Simulation summary

| crystal | symmetry | system | functional | remark | result |
|---|---|---|---|---|---|
| trigonal ordered WS0.5Se1.5 | P3m1, No. 156 | - | PBE+D3(BJ) | - | unit-cell parameter a 3.248 angstrom; c lattice constant 12.62 angstrom |
| orthorhombic CuIn4 intermetallic | Ccce, No. 68 | (110) surface, 11.0 Å thick film | GGA-PBEsol | - | theoretical energy gap 0.00 eV |
| hexagonal cadmium zinc selenide (CdZn2Se3) | P63mc, No. 186 | (10-10) surface, 3.5 Å thick film | r2SCAN meta-GGA | - | VBM depth below vacuum 5.78 eV |
| In6P5Sb | Pm | Zn substituting for In (site 6 of 6), 1 in 12 | PET-MAD-S 1.6 (machine-learned potential) | - | substitutional energy 0.32 eV |
| cubic AlP | - | neutral Al self-interstitial (Al_i), supercell of 32 atoms | HSE06 hybrid DFT | doubtful | total magnetic moment per cell 0.248 μ_B; maximum local spin moment 0.019 μ_B |
| tetragonal Si4C3Ge | P-4m2, No. 115 | neutral Si vacancy (V_Si) (next to 4 C), 32-atom simulation cell, with respect to the elemental phases | GGA-PBE | doubtful: it includes the strain energy of another functional's geometry | energy of formation 3.96 eV |
| rhombohedral strontium zirconium niobium oxide (Sr3Zr2Nb2O12) | R-3m, No. 166 | - | GGA-PBEsol | - | unit-cell parameter a 5.746 angstrom; c lattice constant 27.66 angstrom; crystallographic density Dx 5.184 g cm⁻³; ⟨dNN⟩ 2.131 angstrom; average distance between Sr and its 12 nearest neighbours 2.845 angstrom |
| monoclinic AgAl3 intermetallic | C2/m, No. 12 | (010) surface, 4.4 Å thick film | GGA-PBE | - | DOS within ~0.2 eV of EF 0.353 states/eV per atom |